First-principles data

[r2SCAN + spin-orbit coupling] Ag2SiO3 [#19], conduction-band electrons (remark: The undoped crystal's own electrons and holes change the coefficient by 10 μV/K or more up to 10¹⁸ per cm³ at 900 K, and the second set's often at heavier doping and lower temperature too. Those values hang on the gap, and on giving electrons and holes the same relaxation time. r2SCAN usually makes a gap too narrow. HSE06 gives these bands a gap of 2.00 eV): maximum S²σ/τ at 300 K = 3.0 ×10¹⁰ W/(m K² s), maximum S²σ/τ at 600 K = 8.2 ×10¹⁰ W/(m K² s), maximum S²σ/τ at 900 K = 15 ×10¹⁰ W/(m K² s)
[r2SCAN + spin-orbit coupling] Ba4Bi2O [#139], p-type transport (remark: The undoped crystal's own electrons and holes change the coefficient by 10 μV/K or more up to 10¹⁸ per cm³ at 600 K and up to 10¹⁹ at 900 K, and the second set's often at heavier doping and lower temperature too. Those values hang on the gap, and on giving electrons and holes the same relaxation time. r2SCAN usually makes a gap too narrow. HSE06 gives these bands a gap of 0.48 eV): maximum S²σ/τ at 300 K = 4.0 ×10¹⁰ W/(m K² s), maximum S²σ/τ at 600 K = 8.5 ×10¹⁰ W/(m K² s), maximum S²σ/τ at 900 K = 13 ×10¹⁰ W/(m K² s)